DFT results

F4LiMn (#14)
functional: r2SCAN+U
transport spin polarization for the optimal current direction: 0.0 %
largest altermagnetic splitting between spin-up and spin-down bands: 0.00 eV
average altermagnetic spin splitting: 0.000 eV
energy gain of the most stable altermagnetic configuration over the lowest non-altermagnetic one: -2.1 meV per magnetic atom

Be3Ni2Ti4 (#107)
functional: the learned potential PET-OMATPES, at its own relaxed structure and not DFT's
mean atomic volume of the MLFF-optimized structure: 12.44 Å³/atom
ML-potential energy of formation for structures optimised with the same potential: -0.225 eV atom⁻¹
energy relative to competing phases from a machine-learning potential at its own optimized geometries: 104 meV atom⁻¹

Li3TaS4 (P-43m)
functional: DD-r2SCANH with spin-orbit coupling
DD-r²SCANH Eg(min. direct) − Eg(fundamental): 0.32 eV

ilmenite-type ZnTiO3 (R-3)
functional: DD-r2SCANH with spin-orbit coupling
theoretical band gap: 5.24 eV
measured: band gap 3.06 eV

CsRbS (#129)
functional: r2SCAN meta-GGA
atomic volume: 39.0 Å³/atom

B2C3Th7 (#6)
functional: r2SCAN meta-GGA
magnetization M: 0.00 μB/atom

FeLaNi4 (#65)
functional: DFT (PBE)
magnetization M: 0.65 μB/atom

C5Ta3Y2 (#166)
functional: DFT (PBE)
crystallographic density Dx: 10.16 g/cc
formation energy with respect to competing phases: -8 meV atom⁻¹
cohesive energy (E_coh): 7.74 eV atom⁻¹
density of states at the Fermi level: 0.28 per eV per atom

Be15Ni8W6 (#225)
functional: r2SCAN meta-GGA
magnetization M: 0.00 μB/atom

AsScSe2Ti (#160)
functional: PBE+D3
theoretical band gap: 0.00 eV

W3BP2 (P-62m)
functional: DFT (PBE)
crystallographic density Dx: 12.75 g/cc
formation energy with respect to competing phases: 19 meV atom⁻¹
cohesive energy (E_coh): 6.78 eV atom⁻¹
density of states at the Fermi level: 0.35 per eV per atom

CrFe2O4 (#74)
functional: r2SCAN+U
largest site-resolved magnetic moment: 3.72 μ_B
magnetic polarization J: 0.31 T
energetic preference for ferromagnetism over the lowest-lying alternative ordering: -144 meV per magnetic atom
measured: CrFe2O4 (spinel, Fd-3m): saturation moment per atom 0.29 μB (approximate)

EuLi2O4Si (#121)
functional: DFT (PBE)
formation energy with respect to competing phases: 5 meV atom⁻¹

B2CaCo2 (#139)
functional: r2SCAN meta-GGA
magnetization M: 0.00 μB/atom

CuLa3O6 (#10), nonmagnetic calculation
functional: r2SCAN meta-GGA
formation energy from the elements: -2.97 eV atom⁻¹

Y7CoI12 (R-3)
functional: r2SCAN+U+rVV10
remark: the magnetic order is undecided
magnetization M: 0.00 μB/atom

MgO6SnTi2 (#148)
functional: r2SCAN meta-GGA
magnetization M: 0.00 μB/atom

Cs3TaSnAs4 (C2/m)
functional: r2SCAN meta-GGA
magnetization M: 0.00 μB/atom

BeSi2Zr (#129)
functional: DFT (PBE)
incompressibility: 125 GPa

Be2PdPt (#139)
functional: DFT (PBEsol)
atomic volume: 11.1 Å³/atom

Cs2AgCrCl6 (R-3m)
functional: r2SCAN meta-GGA
formation energy from the elements: -1.72 eV atom⁻¹

Ba12Cr10O25(BO3)2 (P-6)
functional: r2SCAN+U
magnetization M: 0.00 μB/atom

Be2Bi2O5 (#5)
functional: r2SCAN meta-GGA
magnetization M: 0.00 μB/atom

LaTi2Ge2 (I4/mmm)
functional: r2SCAN+rVV10
remark: the magnetic order is undecided
largest site-resolved magnetic moment: 0.83 μ_B
magnetic polarization J: 0.25 T
absolute spin polarisation at the Fermi level: 13 %
energetic preference for ferromagnetism over the lowest-lying alternative ordering: 3 meV per magnetic atom